1. ScPd5In2 in I4/mmm, no. 139, neutral vacancy on the indium sublattice (VIn), supercell size: 32 atoms: DFT-PBEsol electronic DOS in a window of about ±0.4 eV centered on the Fermi energy 0.392 states/eV per atom
2. SrInB2O6 in R-3, no. 148, aluminum at the boron position (AlB), substitution level 1/8: DFT-r2SCAN electronic DOS in a window of about ±0.4 eV centered on the Fermi energy 0.465 states/eV per atom
3. Ag2SnSb in P21/m, neutral H interstitial, 32-atom cell: r2SCAN-L electronic DOS in a window of about ±0.4 eV centered on the Fermi energy 0.362 states/eV per atom
4. Ti3Pt2Ga in P4/mmm, no. 123, mercury at the gallium position (HgGa), substitution level 1/4: DFT-r2SCAN electronic DOS in a window of about ±0.4 eV centered on the Fermi energy 0.920 states/eV per atom